DFT results

Calculations on MgCrO4 in C2/m with HSE06 hybrid DFT yield a calculated lowest direct bandgap of 3.78 eV.

With r2SCAN+rVV10, we obtain for lanthanum chromium oxide (LaCrO3) in Pnma, No. 62 a shear modulus μ of 98 GPa and a Young's modulus of elasticity of 251 GPa.

With r2SCAN+rVV10, we obtain for Sc3MgIn intermetallic in I4mm, No. 107 an incompressibility of 62 GPa.

With HSEsol, we obtain for Mg15 S8 Sr1 Te8 in C2, No. 5 a formation energy of -1.29 eV/atom.